We ran HSE06 on neutral N_i in Hf4ZnN2 in P21/m, monoclinic (28-atom supercell, referenced to the pure elements) (remark: doubtful: it includes the strain energy of another functional's geometry) and found that its formation enthalpy is -1.30 eV.
When neutral V_Sr in Sr2Au6Ge3 in P31m, trigonal (33-atom supercell, referenced to the pure elements) is calculated with PET-OMAD-S (machine-learned potential), the formation enthalpy is 3.38 eV.
We ran LDA on neutral Ni_Ti in Ti2NiZn5 in I4/mmm, tetragonal (32-atom supercell, referenced to the pure elements) (remark: doubtful: it includes the strain energy of another functional's geometry) and found that its formation enthalpy is 0.83 eV.
We ran HSE06 on neutral V_C (next to 3 Al and 3 Ta) in Al4Ta2C5 in C2/m, monoclinic (33-atom supercell, referenced to the pure elements) (remark: doubtful: it includes the strain energy of another functional's geometry) and found that its formation enthalpy is 1.21 eV.
When a neutral Al vacancy in GaAlAs2 in Cm (40-atom cell, from the pure elements) is calculated with LDA (remark: doubtful: it includes the strain energy of another functional's geometry), the formation enthalpy is 1.75 eV.
We ran PET-OMat-S (machine-learned potential) on neutral In_Pd in Zr2PtPdCu2In2 in P-4m2, tetragonal (32-atom supercell, referenced to the pure elements) and found that its formation enthalpy is 1.94 eV.
When neutral V_Ni (site 1 of 3) in Ru2CoNi3Al6 in P3m1, trigonal (36-atom supercell, referenced to the pure elements) is calculated with MACE-MPA-0 (machine-learned potential), the formation enthalpy is 1.04 eV.
When neutral V_K in KGaSb4 in Pnma, orthorhombic (48-atom supercell, referenced to the pure elements) is calculated with PET-OMat-S (machine-learned potential), the formation enthalpy is 1.60 eV.
When neutral V_Ge (site 2 of 2) in Mg2Ge in P31m, trigonal (27-atom simulation cell, Ge-rich chemical potentials) is calculated with SCAN (remark: doubtful: it includes the strain energy of another functional's geometry), the formation enthalpy is 1.54 eV.
When neutral V_Te (site 2 of 2) in LaCu2BiO2Te2 in P4mm, tetragonal (32-atom supercell, referenced to the pure elements) is calculated with GAM (remark: doubtful: it includes the strain energy of another functional's geometry), the formation enthalpy is 1.58 eV.
When neutral V_Al (site 1 of 3) in GaAlSb2 in Pmm2, orthorhombic (24-atom supercell, referenced to the pure elements) is calculated with rVV10 (remark: doubtful: it includes the strain energy of another functional's geometry), the formation enthalpy is 1.74 eV.
When neutral v_Ca in CaVB4 in P6/mmm, hexagonal (24-atom supercell, referenced to the pure elements) is calculated with LDA (remark: doubtful: it includes the strain energy of another functional's geometry), the formation enthalpy is 1.99 eV.
When neutral V_Ge (site 2 of 2) in Rb3KZn2Ge2 in Pm, monoclinic (32-atom supercell, referenced to the pure elements) is calculated with PET-OMat-S (machine-learned potential), the formation enthalpy is 1.55 eV.
When neutral V_Al (site 1 of 2) in In3Ga3Al2P8 in Pmm2, orthorhombic (64-atom supercell, referenced to the pure elements) is calculated with r2SCAN+D3(BJ), the formation enthalpy is 5.49 eV.
When neutral V_C in TiNb5C3 in R3, rhombohedral (36-atom supercell, referenced to the pure elements) is calculated with PBEsol, the formation enthalpy is 2.73 eV.
We ran HSE06 on a neutral Ag interstitial in BaAgAuSnSe4 in C2 (32-atom cell, from the pure elements) (remark: doubtful: it includes the strain energy of another functional's geometry) and found that its formation enthalpy is 1.56 eV.
We ran LDA on neutral Ga_i in Ga6SbAs5 in P31m, trigonal (36-atom supercell, referenced to the pure elements) (remark: doubtful: it includes the strain energy of another functional's geometry) and found that its formation enthalpy is 1.61 eV.
We ran PET-OMat-S+D3(BJ) (machine-learned potential) on neutral H_i in Ga8Te4SeS3 in Pm, monoclinic (32-atom supercell, referenced to the pure elements) and found that its formation enthalpy is 0.76 eV.
We ran PBEsol on neutral As_Cu (4-fold site) in Ba2MgCu3As4 in P-4m2, tetragonal (30-atom supercell, referenced to the pure elements) and found that its formation enthalpy is 1.27 eV.
When neutral V_Ta (next to 2 Mo and 6 Ta) in Ta7Mo in Im-3m, cubic (32-atom simulation cell, Ta-rich chemical potentials) is calculated with PBEsol, the formation enthalpy is 3.28 eV.
When neutral V_Ta (site 1 of 3) in Ta7Cr in R-3m, rhombohedral (32-atom simulation cell, Cr-rich chemical potentials) is calculated with r2SCAN+rVV10, the formation enthalpy is 3.69 eV.
We ran PBEsol on a neutral Se vacancy (site 4 of 4) in TlCr5Se8 in C2/m (28-atom cell, from the pure elements) (remark: doubtful: it relaxed to a cell whose proportions differ from the given one's by over 8%) and found that its formation enthalpy is 2.52 eV.
When neutral V_Co (next to 8 Co, 1 Nb, 1 Ta and 2 Ti) in TiTaNbCo9 in Amm2, orthorhombic (24-atom supercell, referenced to the pure elements) is calculated with PBEsol (remark: doubtful: the cells may differ in a second way, such as a distortion that only some of them made, so their differences needn't come from the stated change), the formation enthalpy is 2.16 eV.
When a neutral Hg vacancy (site 2 of 3) in Cd2Hg3ZnSe6 in P3m1 (36-atom cell, from the pure elements) is calculated with r2SCAN, the formation enthalpy is 2.19 eV.